Calculated properties

Q: What does HSE06 on r2SCAN geometries give for an interstitial Ti solute atom in hydrogen-containing amorphous silicon nitride (SiN:H, 20% H) (in charge state +1, mean value across supercells) (remark: not checked against measurements; the glass is a bond-switching model; charge or spin leaves the guest in some cells; a lower path may be missing)?
A: The activation barrier for moving 10 Å from the ground-state site is 3.57 eV.

Task: estimate the HSE06 on r2SCAN geometries result for an excess Zn atom in borophosphosilicate glass with B/Si = 3/14 and P/Si = 2/14 (in charge state 0, mean value across supercells) (remark: not checked against measurements; the glass is a bond-switching model).
Answer: activation barrier for moving 10 Å from the ground-state site 2.15 eV